## Ru(0001) surface with a (2×2) overlayer of O in hcp hollows at 0.25 ML coverage, band of the rock of CH3 bonded to Al and Ru (the lower in wavenumber of 2 such; one mode per cell) at the reacting site after the step AlMe3 → AlMe2* + Me*, 1.0 nm² supercell
r²SCAN+rVV10 results
remark: the product may have lower forms
portion of the band attributable to the stated motion: 40 %

## single interstitial Au atom in a-HfO2, charge state q = -1, electron chemical potential at midgap, average over the cells' most stable sites
r²SCAN+rVV10 on r²SCAN geometries results
remark: not checked against measurements; a learned potential made the glass; the glass settled further in some cells
E_sol vs. bulk Au: 2.36 eV
solution energy referenced to the isolated Au atom: -1.45 eV

## substitutional S on the O site near the interface of amorphous HfO2 on monolayer WS2, distance to interface 1 = 1.3 Å, in a-HfO2, Hf coordination number 3
HSE06+D3(BJ) results
remark: one site in one model; this method missed its lab check
isotropic part of the 33S hyperfine tensor at the atom with the largest spin, charge state +1: 34.9 MHz

## 4H-silicon carbide, Ti dopant on a Si site adjacent to the O interstitial, 4H polytype, charge +1, spin 1/2, on the quasi-cubic site of Si, about Cs symmetry, nucleus: Ti with 1 O at 1.93 Å and 5 C at 1.97 to 2.83 Å, part of the defect, 2.35 Å from the atom with the most spin
hybrid DFT (HSE06) results
remark: transition-metal guests' couplings missed their lab check; the orbital term is left out, and may be large
A_dip(⁴⁷Ti) (A∥ = A_iso + 2A_dip): 2.48 MHz

## ditantalum nitride (P-31m, trigonal), Bi dopant on a Ta site, element-rich limits at μ_i = μ_i(pure element) or where a vacancy formation energy reaches zero, other compounds neglected
DFT (r2SCAN) results
remark: not checked against measurements
dissolution energy of Bi from bulk Bi (Ta-rich): 5.67 eV
dissolution energy of Bi from bulk Bi (N-rich): 4.13 eV

## the reaction Si3H8* → SiH3SiHSiH3* + H* on Co/Si-terminated CoSi(100) precovered with 1.9 (EtCp) per nm², 1.56 nm² cell
RPBE//rev-vdW-DF2 results
remark: the barrier may be too high, as the path starts above the reactants' lowest state
reverse activation energy relative to the separately adsorbed products: 0.89 eV
transition-state energy referenced to the vapour-phase reactant: -0.65 eV

## zinc-blende SiGe (F-43m, cubic), B dopant on a Si site adjacent to the F interstitial, an ordered alloy, charge -1, spin 1/2, about C3v symmetry, nucleus: Si with 4 Ge at 2.39 to 2.40 Å, 5.55 Å from the atom with the most spin, mean of 3 alike
PBEsol on HSE06 geometries results
remark: this charge is never the stable one; probably depends on the cell's size; the isotropic part lacks core polarization
A_iso(²⁹Si): -29.8 MHz
A_dip(²⁹Si) (A∥ = A_iso + 2A_dip): -2.12 MHz

## reactant complex of the gas-phase protolysis CuI + (CH3)2NNH2 → Cu(CH3N(CH3)NH) + HI, in the singlet electronic state
ωB97X-D3(BJ) results
entropy with respect to the infinitely separated reactants (298 K, 1 bar): -156.8 J/(mol K)
Σq_Hirshfeld (atoms of reactant 1): -0.25 e

## baddeleyite (zirconia), Y dopant on a Zr site, μ_tot(q = 0) = 1 μB, μ_tot(q = -1) = 0 μB
HISS results
remark: the same atoms are lower as another defect; the host itself traps this carrier about as well; this method missed its lab check
(0/-) charge transition level above the VBM: 1.05 eV
(0/-) charge transition level below the CBM: 5.08 eV

## the gas-phase ligand exchange ZrCl4 + Ga(CH3)3 → Zr(CH3)Cl3 + Ga(CH3)2Cl
collision-limit rate theory on PBE0-D3(BJ)//ωB97X-D3(BJ) results
remark: not checked against measurements; no saddle was found, and the real rate may be far lower
log10 of an upper limit on the rate constant (cm³ molecule⁻¹ s⁻¹) at 100 °C in the high-pressure limit: -13.3
log10 of an upper limit on the rate constant (cm³ molecule⁻¹ s⁻¹) at 200 °C in the high-pressure limit: -12.2
log10 of an upper limit on the rate constant (cm³ molecule⁻¹ s⁻¹) at 300 °C in the high-pressure limit: -11.5
log10 of an upper limit on the rate constant (cm³ molecule⁻¹ s⁻¹) at 400 °C in the high-pressure limit: -11.0

## clean MgO(100) surface, surface Mg atom (bonded to 5 O, and to N of the adsorbate; 0.1 Å above the adsorbate-free surface's top heavy atom; one of 3 alike) beside intact adsorbed Hf(NEtMe)4, θ = 0.71 nm⁻²
HSE06 ΔSCF on r²SCAN+rVV10 geometries results
remark: its lab check passed, but had no case like this; its calibration, in a metal, may not carry over
Mg 2p3/2 binding energy (referenced to the vacuum level of the adsorbate-free surface, calibrated to one measured line): 53.65 eV

## cubic yttrium oxide (Ia-3, cubic), F dopant on an O site adjacent to a Ge dopant on an Y site, charge 0, on the Y site with 6 O at 2.28 Å, atom: Ge with 3 O at 1.95 to 2.04 Å, part of the defect
HSE06 ΔSCF on r²SCAN geometries results
remark: such values missed their lab check
Ge 2p core-level binding energy shift relative to substitutional Ge on the Y site in charge state +1: -1.49 eV

## Hf0.5Zr0.5O2 in the tetragonal P42/nmc phase with 6.25% zinc and 6.25% tungsten substitution on the cation sublattice, relaxed lattice parameters and positions (zero stress), one Hf14Zr14Zn2W2O64 SQS, no configurational averaging
DFT (PBEsol) results
remark: not checked against measurements; the tetragonal cell is distorted, and is tetragonal only on average; the cell is held, and may deform if free
average ion-clamped dielectric constant ε_∞: 5.37

## Langmuir–Hinshelwood step CH3OH* + Cl* → CH3O* + HCl* on the (110) surface of Mo precovered with 8.9 Cl per nm², 1.12 nm² surface supercell
RPBE//rev-vdW-DF2 results
remark: the layer rearranges into a higher form than its reference, and a lower one may exist; the saddle has no imaginary mode on a rigid slab
reverse activation energy relative to the separately adsorbed products: 1.13 eV

## amorphous InGaZnO_x (In/Ga/Zn molar ratio 2/1/3), O atom (bonded to 2 In, 1 Ga and 1 Zn; 2.89 Å from the defect) at an O vacancy holding one H (charge +1; as H on metal; the missing O was bonded to 2 In and 2 Zn; nearest metals Zn at 2.0 Å, In at 2.1 Å, In at 2.4 Å, Zn at 2.5 Å and Zn at 3.5 Å)
DFT (r2SCAN) results
remark: not checked against measurements; a learned potential made the glass; without the cell's charged background, about 0.2 eV higher per unit of positive charge; with the core hole its sign may differ
initial-state contribution to the O 1s binding energy shift from the average over O atoms in the defect-free film: -0.06 eV
defect-induced initial-state shift in the O 1s binding energy of the same atom: 0.10 eV

## ferroelectric orthorhombic hafnium oxide, Rh dopant on a Hf site
hybrid DFT (HSE06) results
0–0 transition energy for hole capture starting from charge state -2: 3.66 eV
Franck-Condon shift d_FC for capture of a hole by a center of charge -2: 1.38 eV
mean phonon energy E_ph for capture of a hole by the -2 charge state: 53 meV
lower bound on the HR factor for hole capture at charge -2: 26.0
crossing-point barrier for nonradiative multiphonon hole capture by the center in charge state -2: 0.95 eV
luminescence band maximum for radiative capture of a hole by the defect with charge -2: 2.29 eV